Sc2SbTe (R-3m, No. 166) by HISS => calculated band gap 0.00 eV
Ba2SrS3 (Immm, No. 71) by LDA (remark: doubtful: it includes the strain energy of another functional's geometry) => formation energy -2.22 eV per atom
Ni4CuIn (F-43m, No. 216), Ag atom occupying a Ni lattice site (Ag_Ni), 1 in 16 by PBEsol (remark: not the ground state; doubtful) => density of states within about 0.4 eV of the Fermi level 0.993 states/eV per atom
Ti4TaAl5 (P4/mmm, No. 123) by AM05 => density of states within about 0.2 eV of the Fermi level 0.827 states/eV per atom